DFT results

Calculations on rubidium sodium lithium antimonide (RbNaLiSb) (space group R3m) with r2SCAN+rVV10 yield a volume per atom of 35.0 A^3/atom. Calculations on Ag2Au5Zn (space group I4/mmm) with r2SCAN meta-GGA yield an unscreened Drude plasma frequency ħω_p of 7.80 eV, a smallest principal Drude plasma energy ħω_p of 7.70 eV, a plasmonic figure of merit −ε′/ε″ at 633 nm of 3.8, a solar absorptance at zero transmittance of 19 %, a daylight transmission at 10 nm thickness of 54 % and a width of the hyperbolic region of 0.00 eV. With r2SCAN+rVV10, we obtain for potassium sodium rhenium chloride (KNaReCl₆) (space group P3̄1c) a magnitude of the Re spin magnetic moment with spin-orbit coupling of 1.79 μB. With r2SCAN+rVV10, we obtain for BaAu2SiS4 (space group I222) an E(VB) − E(VB−1) of 1.10 eV. Calculations on intermetallic BaNiSn (space group P2₁/c) with r2SCAN meta-GGA yield a real permittivity ε′ at 633 nm of 0.75 and an optical dielectric constant (imaginary part, 633 nm) of 13. Calculations on rubidium lanthanum zinc bromide (RbLaZnBr₆) (space group P3̄1c) with r2SCAN+rVV10 shifted to the HSE06 gap yield a direct absorption onset at α = 1 μm⁻¹ of 4.80 eV, a theoretical optical absorption onset relative to E_g of 0.05 eV, a direct absorption onset at α = 10 μm⁻¹ of 5.02 eV, a direct absorption coefficient at 589 nm of 0.00 per μm and an ideal solar cell efficiency η (thickness L = 0.5 μm, direct absorption) of 0.0 %. Calculations on rubidium scandium fluoride (RbScF₄) (space group Cmcm) with r2SCAN meta-GGA yield an effective mass of electrons of 4.30 m_0. With r2SCAN meta-GGA, we obtain for neptunium(V) oxide (Np₂O₅) (space group C2/c) an electron effective mass m_e* along the b direction of 3.1 m_0 and an electron effective mass along [001] of 3.4 m_0.